DFT results

Q: What does PBE0-D3(BJ)//ωB97X-D3(BJ) give for the gas-phase dissociative ionization e⁻ + SiFBrI → SiFBr + I⁺ + 2 e⁻ (remark: not checked against measurements)?
A: The thermochemical threshold E_th(0 K) is 11.91 eV.

Task: estimate the LDA result for Ruddlesden-Popper Ca3Hf2O7 ((001) film at -2% biaxial strain, space group Cmc21, the ideal Ruddlesden-Popper cell's axes a ≤ b, single domain at 0 K and fixed strain) (remark: not checked against measurements).
Answer: large-signal out-of-plane permittivity over ±1 MV/cm 26.1, out-of-plane induced polarization at 1 MV/cm 2.22 μC cm⁻² and energy stored per unit volume at a through-thickness field of 1 MV/cm 1.10 J/cm³

Q: What does scalar-relativistic r2SCAN give for an isolated pair of neutral H and K atoms (lowest electronic state found)?
A: The energy gap between the two lowest electronic configurations found at 0.35 Å is 0.29 eV, the energy gap between the two lowest electronic configurations found at 0.4 Å is 0.39 eV, the energy gap between the two lowest electronic configurations found at 0.45 Å is 0.40 eV, the energy gap between the two lowest electronic configurations found at 0.5 Å is 0.32 eV, the energy gap between the two lowest electronic configurations found at 0.6 Å is 0.07 eV and the energy gap between the two lowest electronic configurations found at 0.9 Å is 0.05 eV.

Q: What does r2SCAN+rVV10 give for a Cl atom (bonded to Si, and to Zn of the surface) of intact adsorbed Si2Cl6 on clean amorphous InGaZnO₄ surface (coverage 0.86 × 10¹⁴ cm⁻²) (remark: one small patch, and a learned potential made the glass; at best metastable, as a reacted form is lower)?
A: The chlorine–silicon bond length is 2.19 Å, the interatomic distance of the Cl-Zn bond (adsorbate to substrate) is 2.41 Å and the vertical position with respect to the top non-H surface atom prior to adsorption is 0.5 Å.

Q: What does optB88-vdW//rev-vdW-DF2 give for CCHCHCHC adsorbed on Ni(111) (remark: the same calculation in rev-vdW-DF2 missed its lab check)?
A: The formation energy relative to CH₄(g) and H₂(g) is 5.12 eV.

Task: estimate the GGA-PBEsol result for the band of the Si-H stretch of SiH bonded to two Ge (one mode per cell) at the reacting site after the step Cl* + H* → HCl(g) (with both atoms from the first of two neighbouring top atoms that aren't dimerised (SiH-Cl and SiH-H); each site atom also has an outer H) on otherwise H-covered Ge(001)-2×1, with its top layer of Si (2.6 nm² supercell) (remark: the product may have lower forms).
Answer: average length of the stretching bonds 1.507 Å

Q: What does HSE06 on r2SCAN geometries give for an O atom (bonded to 2 In and 2 Zn; 2.70 Å from the defect) (the higher in coupling of 2 such) at an O vacancy holding one H (charge -1; as H on metal; the missing O was bonded to 3 In and 1 Zn; nearest metals In at 1.7 Å, In at 2.3 Å, In at 2.5 Å, In at 2.5 Å and Zn at 3.5 Å) in amorphous In-Zn oxide (In:Zn = 1:1) (remark: such values missed their lab check; a learned potential made the glass; it may ionize in a larger cell; metals trap two of the electrons, and in HSE06 such forms are almost never as stable as charge +1)?
A: The ¹⁷O C_Q is -1.85 MHz.

Task: estimate the r2SCAN+rVV10 result for monoclinic P21/c HfO₂ with 12.5% of the cation sites substituted by P and 3.12% left vacant for charge compensation (no applied stress, one SQS realization with cell contents Hf₂₇P₄O₆₄).
Answer: mass density ρ 9.019 g/cm3 and effective polar phonon frequency 340 1/cm

Q: What does r2SCAN with HSE06 band edges give for Er(Ga) in ordered Ga₀.₁₂₅Al₀.₈₇₅N (space group Cm, #8) (ordered alloy, elemental reference states for all atomic chemical potentials) (remark: the guest's 4f shell is frozen; not checked against measurements)?
A: The midgap formation energy is -0.57 eV and the lowest-formation-energy charge state at midgap is 0.00 e.

Task: estimate the r2SCAN+rVV10 result for lone Ga adatom on a suspended 1H-MoS₂ sheet, one layer thick, with a 21.8° tilt boundary of pentagons and heptagons with Mo-Mo bonds (as adsorbed) (remark: the spin state depends on the k-mesh).
Answer: μ_Ga (Hirshfeld) 0.00 μ_B and total magnetic moment 3 μ_B

Q: What does ωB97M-V/SMD//B3LYP-D4 give for aqueous Ge–H oxidation of germanium, modeled as a Ge(GeH₃)F₂-H cluster, with peracetic acid as the oxidant (etchant conc. 1 M, single-step oxidation, 3 added explicit H₂O) (remark: this method missed its lab check; B3LYP-D4 and ωB97M-V disagree, so the saddle may be misplaced; probably too high, as this functional overestimates saddles with a long O-O bond; ωB97M-V's barriers for Ge and SiGe are far above those from measured etch rates)?
A: The gas-phase electronic term ΔE‡_gas of the Gibbs energy of activation at 25 °C is 102.3 kJ mol⁻¹, the solvation contribution to the Gibbs free energy of activation (implicit solvent, 25 °C) is -9.0 kJ mol⁻¹, the ΔZPE‡ at 25 °C is -5.4 kJ mol⁻¹, the thermal enthalpy contribution to ΔG‡ at 25 °C is 2.7 kJ mol⁻¹ and the entropic barrier −TΔS‡ at 25 °C is 48.1 kJ mol⁻¹.

Q: What does ωB97X-D3(BJ) give for the gas-phase reaction Al(CH3CH(CH3)O)(CH3)2 + SiH3OSiOSiH3 → Al(Si(CH3)(OSiH3)2)(CH3CH(CH3)O)(CH3) (second reactant: a molecular model of a twofold Si, which is a silylene; surface modeled: silica)?
A: The entropy of activation at 298 K and 1 bar (singlet pathway, from separated reactants) is -207.7 J/(mol K) and the ZPE contribution to ΔH‡ relative to the separated reactants on the singlet surface is 4.3 kJ mol⁻¹.